Within GGA-PBE, Zn3S2Se (space group P3m1) (under biaxial strain of +2.4% in the (11-20) plane) (remark: doubtful) is found to have a ⟨ε∞⟩ of 6.491 and a directionally averaged long-wavelength refractive index of 2.548.